First-principles data

[HSE] C26H26F6N8O6Si (P-1): calculated band gap = 2.90 eV
[GW (G₀W₀@r2SCAN)] Mo3Se4S2 (P3m1): calculated band gap = 0.92 eV
[HSE] Y2MgVO6 (C2/m): calculated band gap = 3.01 eV
[r2SCAN+rVV10] mercury tin selenide Hg2SnSe4 (I-4): calculated band gap = 0.56 eV
[HSE] rubidium potassium mercury fluoride Rb3K3HgF8 (R-3m): calculated band gap = 5.19 eV
[HSE] Ba3Al2As4 (C2/c): calculated band gap = 1.62 eV
[HSE] KSrAsCl6 (P312): calculated band gap = 4.46 eV
[HSE] CeZnSbN (P4/nmm): calculated band gap = 0.35 eV
[HSE] calcium bismuth gallium oxide CaBi2GaO6 (R3): calculated band gap = 0.97 eV
[r2SCAN+U] lead magnesium cobalt fluoride PbMgCoF6 (P-31c): calculated band gap = 3.91 eV
[r²SCAN] Y-Au-In compound Y3Au2In4 (C2/m): calculated band gap = 0.00 eV
[HSE] rubidium magnesium hydride Rb3MgH5 (I4/mcm): calculated band gap = 4.04 eV